First-principles data

[BLYP] NaScHf2O6 [I-42m]: hole mass (harmonic mean over directions) = 1.251 m_e
[DFT (PBE)] Mg2SSe [F-43m]: energy relative to the P-4m2 order = 2.279 meV/atom
[DFT (PBEsol)] monoclinic vanadium diphosphide (VP2) [C2/m] (remark: doubtful): density of states within about 0.2 eV of the Fermi level = 0.169 states/eV per atom
[DFT (PBEsol)] B1 sodium bromide: static permittivity = 7; vs experiment: static permittivity 6.4 (table mostly at 300 K)